DFT results

The reaction La-O + HF → La-F + H-O of one molecule with one La-O bond in LaAlO₃ (amorphous) (at one 2.79 Å bond picked for a low transition state, with the attacked La bonded to 6 O, and the leaving O to 4 La at angles of 87°, 127° and 130° to the bond) was studied in r2SCAN on r2SCAN+rVV10 geometries (remark: the same calculation in r2SCAN+rVV10 missed its lab check on reaction energies; a learned potential made the glass; other bonds change too; the search is unsure in glasses with a metal; the molecule falls apart with no barrier; the attacked bond doesn't fully break), where its reaction energy (from the free gas and the empty glass, negative if favourable) equals -1.93 eV.

Within r2SCAN+rVV10, monoclinic (P21/c) Hf0.5Zr0.5O2 with Mg on 3.12% of the cation sites and compensating vacancies on 1.56% of the O sites (clamped to the polar phase's (001) plane at +3% biaxial strain, in its own lowest orientation, one quasi-random Zr16Hf15MgO63 cell) is found to have an effective coordination number of Mg of 5.6, a mean bond length of Mg of 2.129 Å, an effective coordination number of Hf of 6.6, a mean bond length of Hf of 2.129 Å, an effective coordination number of Zr of 6.6 and a mean bond length of Zr of 2.141 Å.

Within r2SCAN+rVV10, AlMe3 adsorbed on α-cristobalite SiO2(101) with 4.9 single silanols per nm² (coverage 0.61 per nm², intact) (remark: this method missed its lab check; counts from the monomer, though the vapour can be largely dimers) is found to have an adsorption energy (negative if bound) of -1.14 eV.

Within RPBE on rescaled r2SCAN geometries, a free-standing (111) nanofilm (thickness 0.83 nm) of cubic copper (Cu) (Fm-3m) (4 atomic layers) is found to have a density of states at the Fermi level of 0.345 states/(eV atom).

gas-phase elimination of atomic oxygen from MoO(OH)⁺ yielding Mo(OH)⁺ was studied in ωB97M-V//ωB97X-D3(BJ) (remark: not checked against measurements; unsure, as CCSD(T) disagrees), where its dissociation energy at 0 K equals 6.04 eV.

Within HISS, V_O defect in amorphous In-Ga-Zn oxide, In/Ga/Zn = 4/1/1 (174-atom sample no. 3, Fermi level at the conduction band minimum, against ½O2) (remark: a learned potential made the glass; not checked against measurements) is found to have a lowest formation energy plus long-range migration barrier (charge +2) of 4.00 eV.

the gas-phase ion-pair formation e⁻ + AlMe2(acac) → AlMe(acac)⁺ + CH3⁻ + e⁻ (acac: acetylacetonato) was studied in PBE0-D3(BJ)//ωB97X-D3(BJ) (remark: not checked against measurements), where its thermochemical threshold energy at 0 K equals 8.64 eV.

the reaction CH3NH2* → CH3* + NH2* on Ru(0001) was studied in harmonic transition-state theory on rev-vdW-DF2 (remark: this method missed its lab check on barriers), where its log10 of the forward rate constant in s⁻¹ (200 °C) equals -6.5, its log10 of the forward rate constant in s⁻¹ (300 °C) equals -3.0, its log10 of the forward rate constant in s⁻¹ (400 °C) equals -0.5, its log10 of the backward rate constant in s⁻¹ (300 °C, per site at unit coverages) equals -7.7 and its log10 of the reaction probability per collision from the gas (300 °C) equals -8.2.